Simulation summary

Li2Se2O7 (P-1); derived from DFT (r2SCAN); band gap of the r2SCAN run from which G0W0 starts 4.22 eV